Simulation summary

Task: estimate the DFT-r2SCAN result for GaTi2SiN5 in C2/c.
Answer: mass density 4.64 g/cm3, E_compound − E_competing phases 95 meV/atom and cohesive energy 5.80 eV per atom

Q: What does r2SCAN+rVV10 give for CuAu2TiSe4 in P21/m?
A: The mass density is 8.19 g/cm3, the E_compound − E_competing phases is 194 meV/atom, the cohesive energy is 3.80 eV per atom and the N(EF) is 0.42 per eV per atom.

Task: estimate the DFT-r2SCAN result for SrLaMn3Pd9Sb3P4 in P-6.
Answer: mass density 8.09 g/cm3, E_compound − E_competing phases 44 meV/atom, cohesive energy 4.21 eV per atom and N(EF) 0.38 per eV per atom

Task: estimate the r2SCAN+rVV10 result for HgBe4Se5 in P-4m2.
Answer: mass density 5.49 g/cm3, E_compound − E_competing phases 47 meV/atom, cohesive energy 3.74 eV per atom and N(EF) 0.01 per eV per atom